Calculated properties

At the Boltzmann equation in PET-MAD, on a structure that the potential relaxed and DFT didn't level, MgHfO2F2 (space group Cmmm) (temperature: 300, grain: 20) shows a share of the lattice thermal conductivity that is tunnelling between modes at 300 K by the Boltzmann equation in a learned potential of 1.00 %, a share of the heat-carrying phonons' scattering that is by four-phonon collisions at 300 K by the Boltzmann equation in a learned potential of 5.0 %, a free path beyond which half of the heat is carried at 300 K by the Boltzmann equation in a learned potential of 38.4 nm, a lattice thermal conductivity along a at 300 K by the Boltzmann equation in a learned potential of 11.06 W/(m K), a lattice thermal conductivity along b at 300 K by the Boltzmann equation in a learned potential of 15.79 W/(m K) and a lattice thermal conductivity along c at 300 K by the Boltzmann equation in a learned potential of 24.52 W/(m K).
At the Boltzmann equation in PET-OMat, on a structure that the potential relaxed and DFT didn't level, CsNiO2 (space group Cmce) (temperature: 300) shows a share of the lattice thermal conductivity that is tunnelling between modes at 300 K by the Boltzmann equation in a learned potential of 18.65 %, a share of the heat-carrying phonons' scattering that is by four-phonon collisions at 300 K by the Boltzmann equation in a learned potential of 18.1 %, a free path beyond which half of the heat is carried at 300 K by the Boltzmann equation in a learned potential of 6.4 nm, a lattice thermal conductivity along a at 300 K by the Boltzmann equation in a learned potential of 1.71 W/(m K), a lattice thermal conductivity along b at 300 K by the Boltzmann equation in a learned potential of 0.63 W/(m K) and a lattice thermal conductivity along c at 300 K by the Boltzmann equation in a learned potential of 1.28 W/(m K).
According to Boltzmann equation in PET-MAD, on a structure that the potential relaxed and DFT didn't, RbKTiMoN4 (space group Pca21) (temperature: 300) has a share of the lattice thermal conductivity that is tunnelling between modes at 300 K by the Boltzmann equation in a learned potential of 58.80 %, a share of the heat-carrying phonons' scattering that is by four-phonon collisions at 300 K by the Boltzmann equation in a learned potential of 22.4 %, a free path beyond which half of the heat is carried at 300 K by the Boltzmann equation in a learned potential of 2.2 nm, a lattice thermal conductivity along a at 300 K by the Boltzmann equation in a learned potential of 1.31 W/(m K), a lattice thermal conductivity along b at 300 K by the Boltzmann equation in a learned potential of 1.30 W/(m K) and a lattice thermal conductivity along c at 300 K by the Boltzmann equation in a learned potential of 1.38 W/(m K).
At the Boltzmann equation in PET-MAD, on a structure that the potential relaxed and DFT didn't level, InGaTeO6 (space group P42nm) (temperature: 300) shows a share of the lattice thermal conductivity that is tunnelling between modes at 300 K by the Boltzmann equation in a learned potential of 2.95 %, a share of the heat-carrying phonons' scattering that is by four-phonon collisions at 300 K by the Boltzmann equation in a learned potential of 5.4 %, a free path beyond which half of the heat is carried at 300 K by the Boltzmann equation in a learned potential of 41.2 nm, a lattice thermal conductivity along a at 300 K by the Boltzmann equation in a learned potential of 13.01 W/(m K), a lattice thermal conductivity along b at 300 K by the Boltzmann equation in a learned potential of 13.01 W/(m K) and a lattice thermal conductivity along c at 300 K by the Boltzmann equation in a learned potential of 12.94 W/(m K).
According to Boltzmann equation in PET-MAD, on a structure that the potential relaxed and DFT didn't, Be6SiS8 (space group P-42m) (temperature: 300) has a share of the lattice thermal conductivity that is tunnelling between modes at 300 K by the Boltzmann equation in a learned potential of 0.85 %, a share of the heat-carrying phonons' scattering that is by four-phonon collisions at 300 K by the Boltzmann equation in a learned potential of 3.5 %, a free path beyond which half of the heat is carried at 300 K by the Boltzmann equation in a learned potential of 172.1 nm, a lattice thermal conductivity along a at 300 K by the Boltzmann equation in a learned potential of 53.47 W/(m K), a lattice thermal conductivity along b at 300 K by the Boltzmann equation in a learned potential of 53.47 W/(m K) and a lattice thermal conductivity along c at 300 K by the Boltzmann equation in a learned potential of 56.70 W/(m K).
According to Boltzmann equation in PET-MAD, on a structure that the potential relaxed and DFT didn't, AlGeP (space group P3m1) (temperature: 300) has a share of the lattice thermal conductivity that is tunnelling between modes at 300 K by the Boltzmann equation in a learned potential of 0.28 %, a share of the heat-carrying phonons' scattering that is by four-phonon collisions at 300 K by the Boltzmann equation in a learned potential of 7.9 %, a free path beyond which half of the heat is carried at 300 K by the Boltzmann equation in a learned potential of 117.0 nm, a lattice thermal conductivity along a at 300 K by the Boltzmann equation in a learned potential of 48.25 W/(m K), a lattice thermal conductivity along b at 300 K by the Boltzmann equation in a learned potential of 48.25 W/(m K) and a lattice thermal conductivity along c at 300 K by the Boltzmann equation in a learned potential of 25.38 W/(m K).
According to Boltzmann equation in PET-OMat, on a structure that the potential relaxed and DFT didn't, BeFeAlO4 (space group Pnma) (temperature: 300) has a share of the lattice thermal conductivity that is tunnelling between modes at 300 K by the Boltzmann equation in a learned potential of 3.31 %, a share of the heat-carrying phonons' scattering that is by four-phonon collisions at 300 K by the Boltzmann equation in a learned potential of 2.6 %, a free path beyond which half of the heat is carried at 300 K by the Boltzmann equation in a learned potential of 48.9 nm, a lattice thermal conductivity along a at 300 K by the Boltzmann equation in a learned potential of 11.83 W/(m K), a lattice thermal conductivity along b at 300 K by the Boltzmann equation in a learned potential of 17.91 W/(m K) and a lattice thermal conductivity along c at 300 K by the Boltzmann equation in a learned potential of 18.73 W/(m K).
According to Boltzmann equation in PET-MAD, on a structure that the potential relaxed and DFT didn't, ZnO (zinc monoxide) (space group F-43m) (temperature: 300) has a share of the lattice thermal conductivity that is tunnelling between modes at 300 K by the Boltzmann equation in a learned potential of 1.48 %, a share of the heat-carrying phonons' scattering that is by four-phonon collisions at 300 K by the Boltzmann equation in a learned potential of 14.6 %, a free path beyond which half of the heat is carried at 300 K by the Boltzmann equation in a learned potential of 147.4 nm, a lattice thermal conductivity along a at 300 K by the Boltzmann equation in a learned potential of 65.58 W/(m K), a lattice thermal conductivity along b at 300 K by the Boltzmann equation in a learned potential of 65.58 W/(m K) and a lattice thermal conductivity along c at 300 K by the Boltzmann equation in a learned potential of 65.58 W/(m K). In experiments on ZnO (P63mc), the thermal conductivity is 54 W/(m K) (single crystal, along c, 300 K). In experiments on ZnO (wurtzite, P63mc), the thermal conductivity is 60 W/(m K) (in the basal plane).
According to Boltzmann equation in PET-MAD, on a structure that the potential relaxed and DFT didn't, KAl11O17 (space group R3m) (temperature: 300) has a share of the lattice thermal conductivity that is tunnelling between modes at 300 K by the Boltzmann equation in a learned potential of 12.86 %, a share of the heat-carrying phonons' scattering that is by four-phonon collisions at 300 K by the Boltzmann equation in a learned potential of 4.1 %, a free path beyond which half of the heat is carried at 300 K by the Boltzmann equation in a learned potential of 11.8 nm, a lattice thermal conductivity along a at 300 K by the Boltzmann equation in a learned potential of 8.05 W/(m K), a lattice thermal conductivity along b at 300 K by the Boltzmann equation in a learned potential of 8.05 W/(m K) and a lattice thermal conductivity along c at 300 K by the Boltzmann equation in a learned potential of 3.34 W/(m K).
At the Boltzmann equation in PET-MAD, on a structure that the potential relaxed and DFT didn't level, ZnInPTe (space group R3m) (temperature: 300) shows a share of the lattice thermal conductivity that is tunnelling between modes at 300 K by the Boltzmann equation in a learned potential of 0.00 %, a share of the heat-carrying phonons' scattering that is by four-phonon collisions at 300 K by the Boltzmann equation in a learned potential of 16.0 %, a free path beyond which half of the heat is carried at 300 K by the Boltzmann equation in a learned potential of 155.2 nm, a lattice thermal conductivity along a at 300 K by the Boltzmann equation in a learned potential of 18.50 W/(m K), a lattice thermal conductivity along b at 300 K by the Boltzmann equation in a learned potential of 18.50 W/(m K) and a lattice thermal conductivity along c at 300 K by the Boltzmann equation in a learned potential of 13.50 W/(m K).
According to Boltzmann equation in PET-MAD, on a structure that the potential relaxed and DFT didn't, CuAlTeSe (space group Pmm2) (temperature: 300) has a share of the lattice thermal conductivity that is tunnelling between modes at 300 K by the Boltzmann equation in a learned potential of 0.00 %, a share of the heat-carrying phonons' scattering that is by four-phonon collisions at 300 K by the Boltzmann equation in a learned potential of 17.0 %, a free path beyond which half of the heat is carried at 300 K by the Boltzmann equation in a learned potential of 102.5 nm, a lattice thermal conductivity along a at 300 K by the Boltzmann equation in a learned potential of 10.12 W/(m K), a lattice thermal conductivity along b at 300 K by the Boltzmann equation in a learned potential of 10.59 W/(m K) and a lattice thermal conductivity along c at 300 K by the Boltzmann equation in a learned potential of 7.41 W/(m K).
According to Boltzmann equation in PET-MAD, on a structure that the potential relaxed and DFT didn't, La4Zn2As2O4Te (space group I4/mmm) (temperature: 300) has a share of the lattice thermal conductivity that is tunnelling between modes at 300 K by the Boltzmann equation in a learned potential of 2.90 %, a share of the heat-carrying phonons' scattering that is by four-phonon collisions at 300 K by the Boltzmann equation in a learned potential of 9.0 %, a free path beyond which half of the heat is carried at 300 K by the Boltzmann equation in a learned potential of 23.0 nm, a lattice thermal conductivity along a at 300 K by the Boltzmann equation in a learned potential of 8.54 W/(m K), a lattice thermal conductivity along b at 300 K by the Boltzmann equation in a learned potential of 8.54 W/(m K) and a lattice thermal conductivity along c at 300 K by the Boltzmann equation in a learned potential of 2.60 W/(m K).